When CsKAs2P in Fmmm is calculated with HSE06, the calculated smallest direct gap is 1.02 eV and the calculated SOC-corrected band gap is 0.93 eV.